At the DFT (r2SCAN) level, a Ga atom (bonded to 4 O; 2.80 Å from the defect) at an O vacancy holding one H (charge -1; as H on metal; the missing O was bonded to 2 Ga and 2 Zn; nearest metals Ga at 1.8 Å, Zn at 2.5 Å, Ga at 2.9 Å, In at 3.3 Å and Zn at 3.5 Å) in amorphous InGaZnO₄ with a low mass density of 5.24 g cm⁻³ (remark: such values missed their lab check; a learned potential made the glass; it may ionize in a larger cell; metals trap two of the electrons, and in HSE06 such forms are almost never as stable as charge +1; includes a lasting rearrangement of the glass) shows a ⁷¹Ga NMR quadrupolar coupling parameter C_Q of 30.2 MHz and an electric-field-gradient (EFG) asymmetry η of 0.28.